Calculated properties

compound  space group  case  functional  off-diagonal share of the phonon thermal conductivity at 300 K from r2SCAN Boltzmann transport with one atomic species assigned a different mass [%]  4-phonon to total scattering rate ratio τ_4ph⁻¹/τ_tot⁻¹ for heat-carrying modes with one element's mass rescaled (phonon BTE, r2SCAN, 300 K) [%]  phonon MFP at 50% κL accumulation at 300 K from the r2SCAN BTE with the atomic mass of one element modified [nm]  a-axis lattice thermal conductivity κ_lat at 300 K with mass substitution on one element (r2SCAN, phonon BTE) [W/m-K]  r2SCAN lattice thermal conductivity κ_lat in the b direction at 300 K from the Boltzmann transport equation with one element's mass altered [W/m-K]  κL along c at 300 K (r2SCAN BTE, mass of one atomic species changed) [W/m-K]
spinel CdAl2S4  Fd-3m  temperature: 300, mass of: Cd, mass: 24.3  Boltzmann equation in r²SCAN, with Cd's mass set to 24.3  7.00  4.0  73.1  9.15  9.15  9.15
ordered Mg0.8Zn0.2Se  R3m  temperature: 300, mass of: Se, mass: 127.6  Boltzmann equation in r²SCAN+rVV10, with Se's mass set to 127.6  1.08  14.4  61.0  13.88  13.88  11.25
spinel MgAl2S4  -  temperature: 300, mass of: Al, mass: 52.0  Boltzmann equation in r²SCAN, with Al's mass set to 52  6.05  4.1  77.1  8.66  8.66  8.66
ordered Mg0.4Cd0.6Se  Cmc21  temperature: 300, mass of: Mg, mass: 112.4  Boltzmann equation in r²SCAN+rVV10, with Mg's mass set to 112.4  4.41  28.0  140.6  4.66  4.87  5.67
Y2Se2S  Immm  temperature: 300, mass of: S, mass: 127.6  Boltzmann equation in r²SCAN, with S's mass set to 127.6  1.60  9.5  29.0  9.15  7.60  3.92
Ga2AlN3  Cmc21  temperature: 300, grain: 20, mass of: Al, mass: 69.7  Boltzmann equation in r²SCAN, with Al's mass set to 69.7  0.16  5.3  390.1  185.97  202.98  209.84
Zn3BeO4  I-42m  temperature: 300, grain: 20, mass of: Be, mass: 65.4  Boltzmann equation in r²SCAN, with Be's mass set to 65.4  1.00  7.0  130.2  27.80  27.80  24.91
ThOSe  P4/nmm  temperature: 300, mass of: Se, mass: 32.1  Boltzmann equation in r²SCAN, with Se's mass set to 32.1  1.44  3.8  47.1  9.84  9.84  4.64
InTa3O9  P21/m  temperature: 300, mass of: In, mass: 45.0  Boltzmann equation in r²SCAN, with In's mass set to 45  24.45  14.2  8.0  2.48  4.72  2.30
BeGeP2  I-42d  temperature: 300, mass of: Be, mass: 27.0  Boltzmann equation in r²SCAN, with Be's mass set to 27  1.00  5.0  320.8  48.27  48.27  52.19
ordered Mg0.25Cd0.75Se  P-43m  temperature: 300, mass of: Mg, mass: 58.0  Boltzmann equation in r²SCAN+rVV10, with Mg's mass set to 58  4.00  26.0  106.2  4.93  4.93  4.93
ZnSnSbP  Cc  temperature: 300, mass of: P, mass: 121.8  Boltzmann equation in r²SCAN+rVV10, with P's mass set to 121.8  0.79  10.4  165.7  13.26  12.88  13.66
CuMg2AlS4  I-42m  temperature: 300, mass of: Cu, mass: 24.3  Boltzmann equation in r²SCAN, with Cu's mass set to 24.3  2.22  11.7  83.3  10.57  10.57  10.58
chalcopyrite CdSnP2  I-42d  temperature: 300, mass of: Cd, mass: 24.3  Boltzmann equation in r²SCAN+rVV10, with Cd's mass set to 24.3  1.00  12.0  262.8  18.77  18.77  19.82
Zr3SiO8  P-43m  temperature: 300, mass of: Zr, mass: 178.5  Boltzmann equation in r²SCAN, with Zr's mass set to 178.5  5.44  8.2  31.6  7.23  7.23  7.23
ZnBeSi2N4  I-4  temperature: 300, mass of: Zn, mass: 28.0  Boltzmann equation in r²SCAN, with Zn's mass set to 28  0.16  1.9  192.4  72.40  72.40  88.80